Computed values

| crystal | space group | system | theory | remark | result |
|---|---|---|---|---|---|
| zinc-blende InP | F-43m | B on In's site next to interstitial H, charge -1, atom: P with 1 B at 2.05 Å and 3 In at 2.57 to 2.60 Å, 2.0 Å from the defect | r2SCAN ΔSCF | such values missed their lab check, which had only other elements; one k-point can split like atoms by about 0.3 eV | ΔBE(P 2p) vs. defect-free bulk -0.01 eV; initial-state component of the phosphorus 2p XPS chemical shift, referenced to the defect-free host -0.02 eV; final-state term of the P 2p CLS (referenced to the defect-free bulk) 0.01 eV |
| zinc blende gallium phosphide | No. 216 | $\mathrm{Zn_{Ga}}$-$\mathrm{O_{P}}$ pair, charge 0, atom: P with 1 Zn at 2.29 Å and 3 Ga at 2.34 to 2.36 Å, 2.3 Å from the defect | PBEsol ΔSCF on r2SCAN geometries | such values missed their lab check, which had only other elements; one k-point can split like atoms by about 0.3 eV | ΔBE(P 2p) vs. defect-free bulk -0.22 eV |